[r2SCAN ΔSCF] amorphous InGaZnO4, O atom (neighbours Ga at 1.78 Å (which has 4 O), In at 2.07 Å (6 O), In at 2.36 Å (6 O); 2.98 Å from the defect) at an O vacancy holding two H (charge 0; as two H on metals; the missing O was bonded to 2 In and 1 Zn; nearest metals In at 2.0 Å, In at 2.4 Å, Zn at 3.2 Å, Ga at 3.3 Å and Ga at 3.6 Å) (remark: not checked against measurements; a learned potential made the glass): XPS chemical shift ΔEb of the O 1s level relative to its mean in the defect-free film = -0.43 eV